1. Ca6S5Se [C2/m, No. 12], -2% uniaxial strain along [100]: GGA-PBEsol (remark: without LO-TO splitting) highest optical phonon frequency at Γ 278 1/cm
2. FrK2F3 [P-3m1, No. 164]: PET-MAD-S 1.6 (machine-learned potential) Hill shear modulus 13.25 GPa, Hill Young's modulus EH 34.67 GPa, elastic stiffness c11 47.87 GPa, elastic stiffness c12 19.18 GPa, elastic stiffness c13 24.24 GPa, elastic stiffness c33 41.00 GPa
3. ordered Zn2Sn0.25Ge0.75O4 [Cm, No. 8]: rigid-ion Morse (force field) (remark: doubtful: the cell isn't fully relaxed) K0 152 GPa
4. TaNiSi [F-43m], -2% biaxial strain in the (001) plane: HSE N(E) within ~0.2 eV of EF 0.481 states/eV per atom, mean Fermi velocity ⟨vF⟩ 5.318 10⁵ m/s, E_strained − E_unstrained 10.54 meV/atom, half-trace of the in-plane stress tensor (compression negative) -6.256 GPa